Calculated properties

crystal & symmetry & method & result \\
\hline
Cm$_2$Zr$_2$O$_7$ & Fd$\bar{3}$m & DFT-r2SCAN & energy above hull 0.0 meV/atom; cohesive energy 7.19 eV/atom; density 8.61 g/cm³; net moment 0.00 μB per formula unit; formation energy with spin-orbit coupling -3.645 eV/atom \\
monoclinic NaBeInCl4 & P21/m & r2SCAN+rVV10 & energy above hull 10 meV/atom; cohesive energy 3.48 eV/atom; density 2.88 g/cm³ \\